Computed values

Q: What does VASP (PBE+U) give for the mercury–oxygen defect pair in the Al12Ga24N36 lattice?
A: The barrier to hole capture is 0.0246 eV, the luminescence energy is 3.17 eV and the radiative electron capture coefficient is 3.67 10⁻¹³ cm³/s.

Task: estimate the HSE06 configuration-coordinate curves (equal parabolas), with PBE+U band edges corrected to HSE06 result for Mg-doped Al16Ga20N36.
Answer: barrier to hole capture 0.00759 eV